Calculated properties

- Ag2Al2GeO6 [C2/m]: r2SCAN shifted to the HSE06 gap refractive index at long wavelengths 1.92, electronic permittivity 3.69, refractive index at 589 nm 1.96, birefringence at long wavelengths 0.010, birefringence at 589 nm 0.010, Abbe number 32
- Tl2NiSnO6 [C2]: r2SCAN+U shifted to the HSE06 gap refractive index at long wavelengths 2.36, electronic permittivity 5.58, refractive index at 589 nm 2.61, birefringence at long wavelengths 0.172, birefringence at 589 nm 0.212, onset of direct absorption at 1 per μm 1.74 eV
- Tm2HgSe4 [#227]: r2SCAN+rVV10 shifted to the HSE06 gap (remark: 4f levels left out) refractive index at long wavelengths 2.84, electronic permittivity 8.08, refractive index at 589 nm 2.91, onset of direct absorption at 1 per μm 0.62 eV, calculated onset above band gap 0.00 eV, onset of direct absorption at 10 per μm 2.76 eV
- ordered MgSiAs0.5P1.5 [#5]: r2SCAN shifted to the HSE06 gap refractive index at long wavelengths 2.81, electronic permittivity 7.90, refractive index at 589 nm 3.08, birefringence at long wavelengths 0.028, birefringence at 589 nm 0.060, onset of direct absorption at 1 per μm 2.74 eV
- NaCa2YCl8 [#10]: r2SCAN+rVV10 shifted to the HSE06 gap refractive index at long wavelengths 1.68, electronic permittivity 2.83, refractive index at 589 nm 1.71, birefringence at long wavelengths 0.028, birefringence at 589 nm 0.030, Abbe number 43
- BiPaMoO6 [#163]: r2SCAN shifted to the HSE06 gap refractive index at long wavelengths 2.57, electronic permittivity 6.63, refractive index at 589 nm 2.34, birefringence at long wavelengths 0.357, birefringence at 589 nm 0.412, onset of direct absorption at 1 per μm 1.61 eV
- NaUO3Cl [#11]: r2SCAN shifted to the HSE06 gap + spin-orbit coupling refractive index at long wavelengths 1.88, electronic permittivity 3.55, refractive index at 589 nm 1.95, birefringence at long wavelengths 0.117, birefringence at 589 nm 0.145, Abbe number 18
- Na2Y2NpSe6 [#12]: r2SCAN+rVV10 shifted to the HSE06 gap refractive index at long wavelengths 2.36, electronic permittivity 5.56, refractive index at 589 nm 2.53, birefringence at long wavelengths 0.194, birefringence at 589 nm 0.269, onset of direct absorption at 1 per μm 2.62 eV